Computed values

Formula  System  Method  Remark  Result
a Si vacancy with added H near the interface of Si3N4 on Si(001)  1.2 Å into the Si from interface 1  HISS  one site in one model; one charge is only metastable; includes a wider rearrangement of the stack; the same calculation in HSE06 missed its lab check  (-1/-2) charge transition level above the Si VBM 4.12 eV; (-1/-3) charge transition level above the Si VBM 3.51 eV
V_O near the interface of nitrided SiO2 on Si(001)  within a-SiO2, 2.7 Å beyond interface 1, first shell of 2 Si  TASK  one site in one model; one charge is only metastable; the same calculation in HSE06 missed its lab check  (+2/+1) charge transition level above the Si VBM -1.49 eV; (+2/0) charge transition level above the Si VBM -1.66 eV; (+1/0) charge transition level above the Si VBM -1.83 eV
V_O–2H complex near the HfO2/Si(001) interface  in amorphous HfO2, 2.7 Å from interface 1, where the upper (001) face of Si meets HfO2  TASK  one site in one model; one charge is only metastable; the same calculation in HSE06 missed its lab check  (+2/+1) charge transition level above the Si VBM 2.00 eV; (+1/0) charge transition level above the Si VBM -0.69 eV
interstitial H near the interface of Hf0.5Zr0.5O2/SiO2 on Si(001)  3.1 Å into the amorphous Hf0.5Zr0.5O2 from interface 2, the first interface of SiO2 with Hf0.5Zr0.5O2, bonded to 1 O at charge +1, bonded to 2 Hf + 1 Zr at charge -1  r2SCAN  one site in one model; one charge is only metastable; the glass itself may hold the carrier; the H stays a proton, with its electrons on the stack's own atoms; the same calculation in HSE06 missed its lab check  (+1/0) charge transition level above the Si VBM 1.20 eV